Calculations on hexagonal zirconium monoxide (space group P-62m) (+3.6% [0001]/[1-100] shear strain) with DFT (PBEsol) yield a calculated energy gap of 0.0 eV. With AM05, we obtain for Al5Ag3 (space group Amm2) a calculated energy gap of 0.0 eV.